{"formula": "CaGe2P2", "sg": "R-3m", "case": "Sn substituting for Ge, 1 in 14", "xc": "rVV10", "substitutional energy [eV]": -0.13}
{"formula": "La6Sn2Te3S", "sg": "P-1", "case": "Hf substituting for La (next to 2 S, 1 Sn and 3 Te), 1 in 18", "xc": "HSE06", "remark": "doubtful: it includes the strain energy of another functional's geometry", "substitutional energy [eV]": 3.19}
{"formula": "Bi4As3", "sg": "R-3m", "case": "Pb substituting for Bi (3-fold site), 1 in 16", "xc": "LDA", "substitutional energy [eV]": -0.19}
{"formula": "Ni2VSi3", "sg": "P-4m2", "case": "Ti substituting for vanadium, 1 in 4", "xc": "r2SCAN", "substitutional energy [eV]": -1.06}
{"formula": "GaS", "sg": "R-3m", "case": "Te substituting for S, 1 in 26", "xc": "PET-MAD-S 1.6 (machine-learned potential)", "remark": "doubtful: it includes the strain energy of another functional's geometry", "substitutional energy [eV]": 1.00}
{"formula": "SnCdPb2Se4", "sg": "P2/m", "case": "Cu substituting for Cd, 1 in 4", "xc": "SCAN+rVV10", "remark": "doubtful: it includes the strain energy of another functional's geometry", "substitutional energy [eV]": 1.09}
{"formula": "NiZr6Cl15", "sg": "Im-3m", "case": "S substituting for Cl (site 1 of 2), 1 in 30", "xc": "PBEsol", "substitutional energy [eV]": 0.83}
{"formula": "Al2GaPSb2", "sg": "Cm", "case": "As substituting for P, 1 in 6", "xc": "r2SCAN", "substitutional energy [eV]": 0.10}
{"formula": "Sr3PtPd8", "sg": "C2/m", "case": "Cd substituting for Pd (7-fold site), 1 in 24", "xc": "OFR2", "remark": "doubtful: it includes the strain energy of another functional's geometry", "substitutional energy [eV]": -0.21}
{"formula": "delafossite CuScO2", "sg": "R-3m", "case": "Ge substituting for O, 1 in 14", "xc": "r2SCAN", "substitutional energy [eV]": 7.63}
{"formula": "Ti6Al7", "sg": "R-3m", "case": "Zn substituting for Al (6-fold site), 1 in 28", "xc": "MACE-MPA-0 (machine-learned potential)", "substitutional energy [eV]": 0.15}
{"formula": "V2Mo2S5Se3", "sg": "Pm", "case": "Nb substituting for vanadium (next to 1 S and 5 Se), 1 in 4", "xc": "r2SCAN+rVV10", "substitutional energy [eV]": -0.38}
{"formula": "InIrO4", "sg": "P21/c", "case": "Cl substituting for O (next to 2 In and 1 Ir), 1 in 16", "xc": "r2SCAN+rVV10", "substitutional energy [eV]": 1.88}
{"formula": "Al3In4P6As", "sg": "R3m", "case": "Hg substituting for In (site 1 of 4), 1 in 12", "xc": "r2SCAN+D3(BJ)", "remark": "doubtful: it includes the strain energy of another functional's geometry", "substitutional energy [eV]": 1.75}
{"formula": "Cd3ZnS4", "sg": "P3m1", "case": "Cu substituting for Zn (site 1 of 2), 1 in 6", "xc": "PBEsol", "substitutional energy [eV]": 1.85}
{"formula": "Pb3Sn3SSe5", "sg": "P3m1", "case": "Bi substituting for Sn (site 2 of 3), 1 in 12", "xc": "LDA", "remark": "doubtful: it includes the strain energy of another functional's geometry", "substitutional energy [eV]": 0.32}